- La2HfTaO7F (P-1, #2): HSE06 electronic permittivity 3.82, lowest optical vibration at Γ 73 cm⁻¹, highest vibration at Γ, with the longitudinal shift 798 cm⁻¹
- Sc4ZrN5 (I4/mmm, #139), (001) facet, slab: large: r2SCAN adsorption energy of O by r2SCAN 0.05 eV
- CuAu-I Ga0.5Al0.5As, Be substitutional on Al: a hydrogen-like model (on r2SCAN's band mass) (remark: a hydrogen-like estimate) defect's deepest level, from the nearer band edge 0.04 eV, dopant acceptor level above the valence-band top 0.04 eV
- NaSiAsTe (Pca21): HSE06 calculated least direct gap 2.38 eV
- Y7ThN8 (P4/mmm, #123): r2SCAN shear modulus 120 GPa, Young's modulus 292 GPa
- Cs2Li5SbTe2 (I4/mmm, #139): HSE06+D3 calculated band gap 1.94 eV
- Th2TiC2Se2 (I4/mmm, #139): r2SCAN volume 19.0 Å³/atom
- LaTiN2 (Pmmn, #59), (102) facet: r2SCAN work function 3.34 eV
- Au4Hf3O8 (R-3m, #166): r2SCAN density 10.66 g/cm³, energy above competing phases 204 meV/atom, cohesive energy 5.81 eV/atom
- Fe4RhPt4B (P1): r2SCAN formation energy -0.17 eV/atom
- Cs4In3AlSi2P8 (P2_12_12, #18): r2SCAN+rVV10, at 300 K with vibrations volume at 300 K with vibrations by r2SCAN 28.15 Å³ per atom
- La4Fe2GaAlO12 (R32): HSE06 formation energy -2.92 eV/atom